## reaction of aqueous OH⁻ with Si(SiH₃)₃-Cl (a cluster model of Si after halogen etching) that breaks the Si-Cl bond, 1 explicit waters beyond the reactants, c(etchant) = 1 mol/L, direct, no adduct
r2SCAN-D4/SMD//B3LYP-D4 results
remark: this method missed its lab check; the change with temperature is unreliable; rough, as its top isn't a saddle; with so few waters the barrier may be far off
decadic logarithm of the Eyring–Polanyi rate per bond in s⁻¹ at 80 °C with etchant at 1 mol dm⁻³: 7.4

## the aqueous cleavage of the Si-Br bond of Si(SiH3)3-Br (a cluster model of silicon after a halogen's etch) by HF, 3 further explicit waters, etchant at 1 mol/L, associative path
ωB97M-V/C-PCM//B3LYP-D4 results
remark: this method missed its lab check; the change with temperature is unreliable
decadic logarithm of the Eyring–Polanyi rate per bond in s⁻¹ at 80 °C with etchant at 1 mol dm⁻³: 5.7

## the aqueous cleavage of the Si-Si bond of SiF3-SiH2OH (a cluster model of silicon) by water, 3 further explicit waters, in pure water, associative path
r2SCAN-D4/SMD//B3LYP-D4 results
remark: this method missed its lab check; the change with temperature is unreliable
log10 k (Eyring, per bond, k in s⁻¹, 80 °C, pure water): -1.6
log10 k (Eyring, per bond, k in s⁻¹, 160 °C, pure water): -0.4

## B–O bond scission by HF(aq) in the B(OH)₂-OSi(OH)₃ cluster model of borosilicate glass, no further explicit waters, etchant at 1 mol/L, associative path
r2SCAN-D4/SMD//B3LYP-D4 results
remark: this method missed its lab check; the change with temperature is unreliable
decadic logarithm of the Eyring–Polanyi rate per bond in s⁻¹ at 80 °C with etchant at 1 mol dm⁻³: -1.6

## aqueous-phase Si-N cleavage by HF + H₃PO₄ in Si(NH₂)F₂-N(SiH₃)₂ (SiN cluster model), 3 extra explicit H2O, [preassociated etchant] = 1 M, associative mechanism
LC-ωPBE-D3(BJ)/SMD//B3LYP-D4 results
remark: this method missed its lab check; the change with temperature is unreliable; another of the molecules may react from a side branch more easily; rough, as its top isn't a saddle; ωB97M-V's Si-N barriers are far below those from measured etch rates
log10 of the Eyring rate constant per bond (s⁻¹) at 80 °C and 1 M preassociated etchant: 8.0
log10 of the Eyring rate constant per bond (s⁻¹) at 160 °C and 1 M preassociated etchant: 7.1

## the aqueous cleavage of the Si-Si bond of Si(SiH3)(OH)2-SiH3 (a cluster model of silicon) by water, 6 further explicit waters, in pure water, associative path
LC-ωPBE-D3(BJ)/SMD//B3LYP-D4 results
remark: this method missed its lab check; the change with temperature is unreliable
log10 k (Eyring, per bond, k in s⁻¹, 80 °C, pure water): -2.4
log10 k (Eyring, per bond, k in s⁻¹, 160 °C, pure water): -1.4

## In–O bond cleavage in In(OH)₂(H₂O)-OIn(OH)₂(H₂O) (a cluster model of In₂O₃) by F⁻ in aqueous solution, 3 additional explicit waters, etchant concentration 1 mol/L, via initial coordination of the entering group to the metal
PBE0-D3(BJ)/SMD//B3LYP-D4 results
remark: this method missed its lab check; the change with temperature is unreliable; the metal has fewer neighbors than in many solids, so may react far more easily than its film; the metal may hold too few waters; ωB97M-V's barriers on metals are below measured ones; forms with a further bridge, which can be much lower, were left out
decadic logarithm of the Eyring–Polanyi rate per bond in s⁻¹ at 80 °C with etchant at 1 mol dm⁻³: 8.0

## the aqueous cleavage of the Si-O bond of Si(OH)2F-OSi(OH)3 (a cluster model of SiO2) by HF, no further explicit waters, etchant at 1 mol/L, associative path
PBE0-D3(BJ)/SMD//B3LYP-D4 results
remark: this method missed its lab check; the change with temperature is unreliable
decadic logarithm of the Eyring–Polanyi rate per bond in s⁻¹ at 80 °C with etchant at 1 mol dm⁻³: -1.8

## Si–N bond cleavage by aqueous HF₂⁻ in the silicon nitride cluster model Si(NH₂)₂(OH)-NHSiH₃, no further explicit waters, etchant at 1 mol/L, associative path
r2SCAN-D4/SMD//B3LYP-D4 results
remark: this method missed its lab check; the change with temperature is unreliable; probably overstates the barrier, as another protonated group would leave first; with so few waters the barrier may be far off; ωB97M-V's Si-N barriers are far below those from measured etch rates
decadic logarithm of the Eyring–Polanyi rate per bond in s⁻¹ at 80 °C with etchant at 1 mol dm⁻³: 1.6

## HF₂⁻ attack on a Si(GeH₃)(OH)₂-GeH₃ cluster representing SiGe with Si–Ge bond rupture in aqueous medium, etchant 1 mol dm⁻³, 1 additional explicit solvent water, associative mechanism
PBE0-D3(BJ)/SMD//B3LYP-D4 results
remark: this method missed its lab check; the change with temperature is unreliable; with so few waters the barrier may be far off; ωB97M-V's barriers for Ge and SiGe are far above those from measured etch rates
decadic logarithm of the Eyring–Polanyi rate per bond in s⁻¹ at 80 °C with etchant at 1 mol dm⁻³: 3.8

## the aqueous cleavage of the Si-N bond of Si(CH3)(NH2)2-NHSiH3 (a cluster model of SiCN) by F⁻ with NH4⁺, 3 further explicit waters, etchant at 1 mol/L, its parts already together, associative path
ωB97M-V/C-PCM//B3LYP-D4 results
remark: this method missed its lab check; the change with temperature is unreliable; probably overstates the barrier, as another protonated group would leave first; ωB97M-V's Si-N barriers are far below those from measured etch rates
log10 of the Eyring rate constant per bond (s⁻¹) at 80 °C and 1 M preassociated etchant: 1.6

## aqueous oxidation of the Si-Si bond of Si(OH)3-SiH2CH3 (a cluster model of carbon-doped silicon) by H2O2, microsolvated by 3 additional H2O, c(etchant) = 1 mol/L, oxidation in multiple steps
ωB97M-V/C-PCM//B3LYP-D4 results
remark: this method missed its lab check; the change with temperature is unreliable
decadic logarithm of the Eyring–Polanyi rate per bond in s⁻¹ at 80 °C with etchant at 1 mol dm⁻³: -3.8